First-principles data

At the transition-state theory on optB88-vdW//r²SCAN+rVV10 level, MoO2Cl2 adsorbed on a full inhibitor layer of octylphosphonic acid (bound by OctPO3H2 → PC8H18O3* + ½ H2; 5.0 per nm²), less one molecule per cell, on clean TiN(100) (1.78 nm² surface unit cell) (remark: not checked against measurements; its electronic state is in doubt; with estimated vibrations) shows a Arrhenius activation energy of molecular desorption (400 °C) of 0.87 eV, a log10 of the rate constant of molecular desorption in s⁻¹ (250 °C) of 8.0, a log10 of the rate constant of molecular desorption in s⁻¹ (400 °C) of 9.9 and a log10 of the rate constant of molecular desorption in s⁻¹ (550 °C) of 11.1.
According to transition-state theory on optB88-vdW//r²SCAN+rVV10, tetrakis(dimethylamido)hafnium adsorbed on a full inhibitor layer of aniline (bound by aniline → C6H6N* + H*; 1.4 per nm²) on dehydrated amorphous SiO2 with 1.4 free OH groups per nm² and strained, exposed Si atoms (1.45 nm² surface unit cell) (remark: not checked against measurements; one patch of a glass that a learned potential made; the slab has a lower form; with estimated vibrations) has a Arrhenius activation energy of molecular desorption (250 °C) of 1.97 eV, a log10 of the rate constant of molecular desorption in s⁻¹ (150 °C) of -1.2, a log10 of the rate constant of molecular desorption in s⁻¹ (250 °C) of 3.3 and a log10 of the rate constant of molecular desorption in s⁻¹ (350 °C) of 6.4.
According to transition-state theory on r²SCAN+rVV10, H2O adsorbed on a full inhibitor layer of 1-octanethiol (bound by OctSH + OH* → C8H17S* + H2O; 4.2 per nm²) on amorphous HfO2 with 6.7 OH per nm² (1.19 nm² cell) (remark: this method missed its lab check on layers' densities and losses; one patch of a glass that a learned potential made) has a Arrhenius activation energy of molecular desorption (250 °C) of 1.04 eV, a log10 of the prefactor of molecular desorption in s⁻¹ (250 °C) of 16.7, a log10 of the rate constant of molecular desorption in s⁻¹ (150 °C) of 4.2, a log10 of the rate constant of molecular desorption in s⁻¹ (250 °C) of 6.6, a log10 of the rate constant of molecular desorption in s⁻¹ (350 °C) of 8.2 and a log10 of the rate constant of molecular desorption in s⁻¹ (450 °C) of 9.4.
At the transition-state theory on optB88-vdW//r²SCAN+rVV10 level, tricarbonyl(trimethylenemethane)ruthenium adsorbed on a full inhibitor layer of 1,3-diisopropylimidazol-2-ylidene (bound by IiPr → C9H15N2* + ½ H2; 1.9 per nm²), less one molecule per cell, on bare ruthenium(0001) (1.57 nm² surface unit cell) (remark: not checked against measurements; with estimated vibrations) shows a Arrhenius activation energy of molecular desorption (250 °C) of 3.18 eV, a log10 of the rate constant of molecular desorption in s⁻¹ (150 °C) of -19.7, a log10 of the rate constant of molecular desorption in s⁻¹ (250 °C) of -12.4 and a log10 of the rate constant of molecular desorption in s⁻¹ (350 °C) of -7.5.
According to transition-state theory on optB88-vdW//r²SCAN+rVV10, Mo(CO)6 adsorbed on a full inhibitor layer of N,N-dimethylaniline (bound by PhNMe2 → C8H10N* + ½ H2; 2.0 per nm²), less one molecule per cell, on bare molybdenum(110) (1.54 nm² surface unit cell) (remark: not checked against measurements; the adsorbed molecule has taken so much charge that it has all but reacted; with estimated vibrations) has a Arrhenius activation energy of molecular desorption (250 °C) of 4.90 eV, a log10 of the rate constant of molecular desorption in s⁻¹ (150 °C) of -37.9, a log10 of the rate constant of molecular desorption in s⁻¹ (250 °C) of -26.7 and a log10 of the rate constant of molecular desorption in s⁻¹ (350 °C) of -19.1.
According to transition-state theory on rev-vdW-DF2//r²SCAN+rVV10, tricarbonyl(cycloheptatriene)molybdenum adsorbed on a full inhibitor layer of butanal (bound by butanal → C4H7O* + ½ H2; 4.0 per nm²), less one molecule per cell, on bare tungsten(110) (1.48 nm² surface unit cell) (remark: not checked against measurements; the adsorbed molecule has taken so much charge that it has all but reacted; the inhibitors move aside, over an unknown barrier; with estimated vibrations) has a Arrhenius activation energy of molecular desorption (250 °C) of 2.79 eV, a log10 of the rate constant of molecular desorption in s⁻¹ (150 °C) of -11.6, a log10 of the rate constant of molecular desorption in s⁻¹ (250 °C) of -5.2 and a log10 of the rate constant of molecular desorption in s⁻¹ (350 °C) of -0.9.